Simulation summary

We ran r2SCAN+rVV10 on the reaction O-H* + HfCp2Cl2 → O-Hf(C5H5)2Cl* + HCl (HfCp2Cl2 = dichlorobis(cyclopentadienyl)hafnium) at a full inhibitor layer of bis(dimethylamino)dimethylsilane (bound by SiMe2(NMe2)2 + H* → SiC4H12N* + C2H7N; 2.1 per nm²), less one molecule per cell, on amorphous SiO2 with 4.1×10¹⁴ OH/cm² (1.45 nm² cell) (remark: not checked against measurements; one patch of a glass that a learned potential made; the reference layer relaxed to a lower form; the slab has a lower form) and found that its transition-state energy relative to the separated reactants is 0.34 eV, its surface reaction barrier starting from the adsorbed state is 1.20 eV, its ΔETS, inhibited minus uninhibited surface, each at its best site is 0.78 eV, its E(adsorbed products) − E(separated reactants) is -0.08 eV and its overall reaction energy, separated reactants to separated products is 0.09 eV.
When the reaction [C5H6O2]H* + RuCpEt(CO)2 → [C5H6O2]Ru(C5H5)(CO)2* + C2H6 (RuCpEt(CO)2 = dicarbonyl(cyclopentadienyl)(ethyl)ruthenium) at a full inhibitor layer of acetylacetone (enol) (bound by Hacac → C5H7O2* + ½ H2; 2.5 per nm²) on clean Ru(0001) (1.57 nm² cell) is calculated with r2SCAN+rVV10 (remark: not checked against measurements), the transition-state energy relative to the separated reactants is 1.28 eV, the surface reaction barrier starting from the adsorbed state is 2.09 eV and the E(adsorbed products) − E(separated reactants) is -0.01 eV.
We ran r2SCAN+rVV10 on the reaction Hf(OtBu)4 → Hf(OtBu)3* + OtBu* (Hf(OtBu)4 = tetrakis(tert-butoxo)hafnium) at a full inhibitor layer of 3-hexyne (bound by hexyne → C6H9* + ½ H2; 3.4 per nm²) on bare W(110) (1.48 nm² cell) (remark: not checked against measurements; a surface atom is drawn up, over an unknown barrier; from a constrained structure, not a true saddle) and found that its transition-state energy relative to the separated reactants is 4.77 eV, its surface reaction barrier starting from the adsorbed state is 5.62 eV and its ΔETS, inhibited minus uninhibited surface, each at its best site is 7.67 eV.
We ran rev-vdW-DF2//r2SCAN+rVV10 on the reaction O-H* + Hf(NMe2)4 → O-Hf(NMe2)3* + HNMe2 (Hf(NMe2)4 = tetrakis(dimethylamido)hafnium) at a full inhibitor layer of bis(dimethylamino)dimethylsilane (bound by SiMe2(NMe2)2 + H* → SiC4H12N* + C2H7N; 2.0 per nm²), less one molecule per cell, on β-Si3N4(0001) with 6.0 OH and 6.0 NH per nm² (1.50 nm² cell) (remark: not checked against measurements; an unconfirmed saddle; the slab has a lower form) and found that its transition-state energy relative to the separated reactants is -1.01 eV, its surface reaction barrier starting from the adsorbed state is 0.00 eV and its ΔETS, inhibited minus uninhibited surface, each at its best site is -0.14 eV.
When the reaction O-H* + MoO2Cl2 → O-MoO2Cl* + HCl at a full inhibitor layer of aniline (bound by aniline + OH* → C6H6N* + H2O; 4.2 per nm²), less one molecule per cell, on amorphous HfO2 with 6.7×10¹⁴ OH/cm² (1.19 nm² cell) is calculated with rev-vdW-DF2//r2SCAN+rVV10 (remark: not checked against measurements; a higher saddle may lie on the way; one patch of a glass that a learned potential made), the transition-state energy relative to the separated reactants is 0.16 eV, the surface reaction barrier starting from the adsorbed state is 1.03 eV and the ΔETS, inhibited minus uninhibited surface, each at its best site is 0.96 eV.
We ran optB88-vdW//r2SCAN+rVV10 on the reaction MoOF4 → MoOF3* + F* at a full inhibitor layer of (dimethylamino)trimethylsilane (bound by SiMe3(NMe2) + H* → SiC3H9* + C2H7N; 2.7 per nm²) on amorphous Al2O3 with 7.2×10¹⁴ OH/cm² (1.11 nm² cell) (remark: not checked against measurements; from a constrained structure, not a true saddle; one patch of a glass that a learned potential made; the slab has a lower form) and found that its transition-state energy relative to the separated reactants is 0.34 eV, its surface reaction barrier starting from the adsorbed state is 1.07 eV and its ΔETS, inhibited minus uninhibited surface, each at its best site is 0.87 eV.